| crystal | symmetry | system | functional | remark | result |
|---|---|---|---|---|---|
| α-Al2O3 | R-3c | interstitial Au, net spin 0 μB at charge +3 and 1 μB at charge +2, in a metastable form at charge +2 | DFT-HSE06 | the same atoms are lower as another defect; such barriers missed their lab check, and real ones can be far lower | ΔE_b for hole capture, q = +2 (classical, from potential energy curves along the configuration coordinate) 0.23 eV; Marcus hole-capture barrier, q = +2 0.15 eV |
| intermediate in the aqueous cleavage of the Si-O bond of Si(CH2Cl)(OH)2-OSiH3 (a cluster model of a low-k film or a silane's monolayer) by HF2⁻ | - | 3 further explicit waters, etchant at 1 mol/L, associative path; at this point: adduct | ωB97M-V/SMD//B3LYP-D4 | - | Si-O Wiberg bond order (bond to the leaving group) 0.59; intrinsic atomic orbital (IAO) charge on the Si center 1.80 e; IAO charge on the leaving O -1.04 e; Wiberg bond order of the new Si–F bond 0.41 |